Computed values

Crystal  Symmetry  Method  Remark  Enthalpy of formation [eV atom⁻¹]
NbZr₂TiN₄  No. 25  PET-OMat-S (machine-learned potential)  -  -1.57
Hf₄PtZn  No. 65  TM  doubtful: it includes the strain energy of another functional's geometry  -0.45
CuHfO₃  No. 161  mBEEF  doubtful: it includes the strain energy of another functional's geometry  -2.46
Cu₂HgSnSe₃Te  No. 8  MS-PBEl  doubtful: it includes the strain energy of another functional's geometry  -0.20
Sc6InN7  Immm  HSE06 hybrid DFT  -  -1.74
ordered BeSe₀.₅S₀.₅  No. 65  HSE06 hybrid DFT  -  -1.00
NbNi2In  Fm-3m  r2SCAN meta-GGA  -  -0.20
LaNbGe  No. 129  optB86b-vdW  -  -0.59